Computed values

We ran rev-vdW-DF2 on an ordered monolayer of the carboxylic acid C7H5F9O2 (R-COOH → RCOO* + ½ H2, R = 1H,1H,2H,2H-perfluorohexyl) on adsorbate-free Ru(0001) surface (coverage 2.65 molecules nm⁻², 1 per surface cell) (remark: this kind of calculation missed its lab check; such changes were mostly too negative) and found that its work function difference (coated minus uncoated) is -0.80 eV. When an ordered monolayer of the silanetriol C10H7F17O3Si (O-H* + R-Si(OH)3 → O-Si(OH)2R* + H2O, R = 1H,1H,2H,2H-perfluorodecyl) on Si(111), with one OH on each top Si atom (coverage 2.23 molecules nm⁻², 2 per surface cell) is calculated with rev-vdW-DF2 (remark: this kind of calculation missed its lab check; such changes were mostly too negative; the silanes aren't cross-linked), the vacuum level shift ΔE_vac on coating, excluding band bending is 0.55 eV. When an ordered monolayer of the carboxylic acid C5H10O2 (R-COOH → RCOO* + ½ H2, R = butyl) on adsorbate-free Pd(111) surface (coverage 5.09 molecules nm⁻², 1 per surface cell) is calculated with r2SCAN+rVV10 on rev-vdW-DF2 geometries (remark: this kind of calculation missed its lab check; r2SCAN+rVV10's magnetism here may be an artefact; such changes were mostly too negative), the work function difference (coated minus uncoated) is -1.30 eV. When an ordered monolayer of the alkyne C6H10 (R-C≡CH → RCC* + ½ H2, R = butyl) on adsorbate-free Au(111) surface (coverage 3.92 molecules nm⁻², 2 per surface cell) is calculated with rev-vdW-DF2 (remark: this kind of calculation missed its lab check; such changes were mostly too negative; without the herringbone reconstruction), the work function difference (coated minus uncoated) is -2.07 eV.